Compound & Symmetry & Method & Calculated minimum direct band gap [eV] \\
\hline
Cr4SiSe8 & F-43m & r2SCAN & 0.52 \\